DFT results

Q: What does r2SCAN+rVV10 give for AlIn (Fd-3m) (remark: doubtful: it includes the strain energy of another functional's geometry)?
A: The total-energy difference E − E(ordered P4/mmm) is 9.838 meV atom⁻¹.

Q: What does PBEsol give for ScAlN2 (#166) (remark: doubtful: it includes the strain energy of another functional's geometry)?
A: The total-energy difference E − E(ordered P4/mmm) is -99.71 meV atom⁻¹.

Q: What does LDA give for NiIr (#166) (remark: doubtful: it includes the strain energy of another functional's geometry)?
A: The total-energy difference E − E(ordered P4/mmm) is -9.637 meV atom⁻¹.

Q: What does PBE give for Nb2CN (Imma) (remark: doubtful: it includes the strain energy of another functional's geometry)?
A: The total-energy difference E − E(ordered P4/mmm) is -20.70 meV atom⁻¹.

Q: What does revPBE+D3(BJ) give for Li2BrCl (R-3m) (remark: doubtful: it includes the strain energy of another functional's geometry)?
A: The total-energy difference E − E(ordered P4/mmm) is -5.995 meV atom⁻¹.

Task: estimate the LDA result for TiNbN2 (#227) (remark: doubtful: it includes the strain energy of another functional's geometry).
Answer: total-energy difference E − E(ordered P4/mmm) -14.63 meV atom⁻¹

Task: estimate the PBEsol result for ScGaN2 (#166).
Answer: total-energy difference E − E(ordered P4/mmm) -59.30 meV atom⁻¹

Q: What does r2SCAN+rVV10+SOC give for Sn3PbSeS3 (#221) (remark: doubtful: it includes the strain energy of another functional's geometry)?
A: The total-energy difference E − E(ordered P4/mmm) is -6.156 meV atom⁻¹.

Task: estimate the MACE-MPA-0 (machine-learned potential) result for Zr3NbN4 (#139).
Answer: total-energy difference E − E(ordered P4/mmm) 4.275 meV atom⁻¹

Q: What does r2SCAN give for Re2MoO9 (#139) (I4/mmm order with 67% unlike pairs) (remark: doubtful: it includes the strain energy of another functional's geometry)?
A: The total-energy difference E − E(ordered P4/mmm) is -6.584 meV atom⁻¹.

Task: estimate the BLYP result for YScN2 (#227) (remark: doubtful: it includes the strain energy of another functional's geometry).
Answer: total-energy difference E − E(ordered P4/mmm) -31.72 meV atom⁻¹

Task: estimate the PBEsol result for Hf2TaNbC4 (#44) (remark: doubtful: it includes the strain energy of another functional's geometry).
Answer: total-energy difference E − E(ordered P4/mmm) 0.867 meV atom⁻¹

Task: estimate the revPBE+D3(BJ) result for CaMgO2 (Imma) (remark: doubtful: it includes the strain energy of another functional's geometry).
Answer: total-energy difference E − E(ordered P4/mmm) -35.84 meV atom⁻¹

Q: What does PBEsol give for ZrNbN2 (#74) (remark: doubtful)?
A: The total-energy difference E − E(ordered P4/mmm) is -12.64 meV atom⁻¹.

Q: What does LDA give for Mg4SSeTe2 (#44) (remark: doubtful: it includes the strain energy of another functional's geometry)?
A: The total-energy difference E − E(ordered P4/mmm) is -20.76 meV atom⁻¹.

Task: estimate the PBE+D3 result for MgCdZn2O4 (#99).
Answer: total-energy difference E − E(ordered P4/mmm) 1.501 meV atom⁻¹

Q: What does PET-MAD-S 1.6 (machine-learned potential) give for TeSe (Imma)?
A: The total-energy difference E − E(ordered P4/mmm) is 5.046 meV atom⁻¹.

Q: What does MACE-MPA-0 (machine-learned potential) give for Sn3GeSe4 (#74) (remark: doubtful: the cells may differ in a second way, such as a distortion that only some of them made, so their differences needn't come from the stated change)?
A: The total-energy difference E − E(ordered P4/mmm) is -2.585 meV atom⁻¹.